{"compound": "Si substituting for Ni at the coincidence interface of Si-terminated NiSi2(111) with Ta-terminated WC-type TaN(0001)", "system": "Γ = 1/0.88 nm⁻² (antisite atoms), 7:12 surface-cell registry, azimuthal rotation 10.9°, TaN strained -1% and -1%", "method": "DFT (PBEsol)", "remark": "the same calculation in r2SCAN missed its lab check; an idealized interface, with no sites tried inside the TaN; the conductor would break within itself first", "per-antisite change in the ideal work of separation (Rice–Wang), TaN fracture surface, negative if embrittling [eV]": -0.06}